Task: estimate the HSE06 ΔSCF on r²SCAN+rVV10 geometries result for a surface O atom (bonded to H and Si, and to Hf of the adsorbate; 0.1 Å above the adsorbate-free surface's top heavy atom) beside the adsorbed product of the step O-H* + Hf(NEtMe)4 → O-Hf(NEtMe)3* + HNEtMe on (101) face of alpha-cristobalite SiO2 carrying 4.9 hydroxyls per square nanometre as single silanols (coverage 0.61 per nm²) (remark: its lab check passed, but had no case like this; the product may have lower forms).
Answer: O 1s BE (vs. E_vac of the adsorbate-free surface, one-point calibration to experiment) 538.92 eV and O 1s BE shift from the substrate signal 0.97 eV

Task: estimate the RPBE ΔSCF on r²SCAN+rVV10 geometries result for an O atom (bonded to C, and to 2 W of the surface) of intact adsorbed MeCHO on bare W(110) (coverage 0.88 per nm²) (remark: its lab check passed, but had no case like this).
Answer: O 1s BE (vs. E_F, one-point calibration to experiment) 531.51 eV